First-principles data

In the lab, GeO2 (P3121) shows a band gap of 6.6 eV (hexagonal, quartz type).
Task: estimate the DFT-HSE06 result for alpha-quartz germania.
Answer: calculated largest eigenvalue gap in the neighborhood of the Fermi level 5.425 eV and calculated gap between the highest occupied and lowest unoccupied levels 5.425 eV

Q: What does HSE06@PBE give for CuAu-ordered GaAlN2 in P-4m2?
A: The calculated largest eigenvalue gap in the neighborhood of the Fermi level is 3.951 eV and the calculated gap between the highest occupied and lowest unoccupied levels is 3.951 eV.